1. Ta2O5 (Pmmn): HSEsol computed maximum bandgap in the neighbourhood of the Fermi energy 3.680 eV, computed HOMO-LUMO energy gap ΔEHL 3.680 eV [experiment: Ta2O5 (phase not stated): band gap = 4.2 eV (300 K)]
2. ZnHg2SeTe2 (#156): HISS computed maximum bandgap in the neighbourhood of the Fermi energy 0.405 eV, computed HOMO-LUMO energy gap ΔEHL 0.405 eV
3. Zn6S5Se (#157): DFT-HSE06 computed E_gap 3.14 eV
4. Ni3PdTiZrHfAs4 (#1), P_As (5-fold site), site fraction 1/12: DFT-r2SCAN a-axis length 3.772 Å, lattice constant b 6.387 Å, unit-cell edge length c 7.274 Å, doped-site bond distance d_avg, averaged over the 5 nearest neighbours 2.345 Å, relative variation of the volume per atom -0.595 %
5. InAgAuCa (#216): DFT-PBEsol mean atomic volume 20.6 Å³/atom
6. ordered Mo2.5W0.5Si (#115): RPA@r2SCAN E_mix (ref. Mo3Si and W3Si, both Pm-3n) -4.150 meV atom⁻¹
7. Nb5S2 (I4/mmm), (110) surface, 9.5 Å film: DFT-HSE06 (remark: doubtful: it includes the strain energy of another functional's geometry) specific surface energy 1.57 J/m^2
8. Ni2PdCo3 (#123), (101) surface, t_film = 7.3 Å: DFT-r2SCAN electronic DOS in a window of about ±0.2 eV centered on the Fermi energy 0.904 states/eV per atom, spin polarization near EF -67.74 %, maximum local spin moment 2.072 μ_B
9. Rh7Sc4Ge6 (#229), Nb_Sc, site fraction 1/8: r2SCAN-L electronic DOS in a window of about ±0.4 eV centered on the Fermi energy 0.446 states/eV per atom
10. silver indium telluride (#122), I_Te, site fraction 1/16: r2SCAN+SOC (remark: doubtful: it includes the strain energy of another functional's geometry) energy of substitution 0.57 eV
11. BiPd2Te3 (#164), As_Bi, site fraction 1/6: DFT-r2SCAN energy of substitution 0.55 eV
12. Ga8TeSe5S2 (P1), Cd substituting for Ga (site 6 of 8), 1 in 16: rVV10 a-axis length 3.878 Å, lattice constant b 6.698 Å, unit-cell edge length c 16.35 Å, doped-site bond distance d_avg, averaged over the 4 nearest neighbours 2.625 Å, relative variation of the volume per atom 0.011 %
13. ordered PtSSe0.75Te0.25 (#6), Bi_S (site 3 of 4), site fraction 1/8: r2SCAN+D3(BJ)-ATM electronic DOS in a window of about ±0.4 eV centered on the Fermi energy 0.244 states/eV per atom
14. SnPd2Ba5 (#69), Cu_Pd, site fraction 1/8: N12 computed HOMO-LUMO energy gap ΔEHL 0.000 eV
15. Cu2Ba3O5 (#71): DFT-PBEsol formation energy -1.89 eV atom⁻¹
16. SnPdSc (#190), V_Pd⁰ (10-fold site), 36-atom supercell, elemental reference states: DFT-PBEsol (remark: doubtful) E_f 2.30 eV
17. Pd2La3Si2N3 (#139), Ga_Si, site fraction 1/10: N12 electronic DOS in a window of about ±0.4 eV centered on the Fermi energy 0.368 states/eV per atom
18. InAuMgCa (#36), (110) surface, t_film = 8.2 Å: DFT-r2SCAN (remark: doubtful) electronic DOS in a window of about ±0.2 eV centered on the Fermi energy 0.514 states/eV per atom
19. V2ScLuO8 (#82): DFT-PBEsol E_mix (ref. ScVO4 and LuVO4, both I41/a) 6.024 meV atom⁻¹
20. GaAs (P42/mnm), (100) surface, 6.9 Å film: DFT-PBEsol computed Eg^dir 0.875 eV [experiment: bulk GaAs (zincblende, F-43m): band gap = 1.43 eV]
21. TiPdGe (P-62m): DFT-r2SCAN (remark: doubtful: the average over energy may be far from the value at the Fermi level itself, and can even change the other way) electronic DOS in a window of about ±0.4 eV centered on the Fermi energy 0.579 states/eV per atom
22. CsCl-type TlLi, (110) surface, t_film = 7.2 Å: mBEEF (remark: doubtful: it includes the strain energy of another functional's geometry) specific surface energy 0.49 J/m^2
23. Fe6SiGe2 (#189), (10-10) surface, t_film = 11.2 Å: DFT-r2SCAN specific surface energy 1.69 J/m^2
24. BaRhIrSn2 (I-4m2): DFT-PBEsol formation energy -0.51 eV atom⁻¹